{"compound": "Pd(acac)2(s)", "system": "molecular solid crystallizing in P21/c, primitive cell containing 2 formula units", "method": "r²SCAN-D4//rev-vdW-DF2", "remark": "the same calculation in rev-vdW-DF2 missed its lab check on differences between like compounds; melting and decomposition are ignored; this method overstates metal-organics' vapor pressures, on average over tenfold", "log10 of the vapor pressure in Pa (25 °C)": -3.7, "log10 of the vapor pressure in Pa (100 °C)": 0.5, "log10 of the vapor pressure in Pa (150 °C)": 2.5, "log10 of the vapor pressure in Pa (200 °C)": 4.0, "sublimation temperature at a vapor pressure of 1 Torr [K]": 414}
{"compound": "solid Ni(C6H14NO)2 (C6H14NO has SMILES CN(C)C(C)(C)C[O-])", "system": "molecular crystal, space group Pbca, 4 formula units per primitive cell", "method": "r²SCAN-D4//rev-vdW-DF2", "remark": "the same calculation in rev-vdW-DF2 missed its lab check on differences between like compounds; melting and decomposition are ignored; this method overstates metal-organics' vapor pressures, on average over tenfold", "log10 of the vapor pressure in Pa (25 °C)": -3.5, "log10 of the vapor pressure in Pa (125 °C)": 1.5, "log10 of the vapor pressure in Pa (175 °C)": 3.1, "log10 of the vapor pressure in Pa (225 °C)": 4.5, "sublimation temperature at a vapor pressure of 1 Torr [K]": 416}